[DFT (r2SCAN)] Cu2InBSe4 (space group I-4): hole mass (harmonic mean over directions) = 0.315 m_e